First-principles data

1. antiferroelectric KCN: GGA-PBE (remark: in the model cell's axes, which needn't be the real crystal's) elastic stiffness coefficient c11 25.2 GPa, elastic stiffness coefficient c12 4.4 GPa, elastic stiffness coefficient c13 15.9 GPa, elastic stiffness coefficient c33 36.0 GPa, elastic stiffness coefficient c44 1.5 GPa, elastic stiffness coefficient c66 4.7 GPa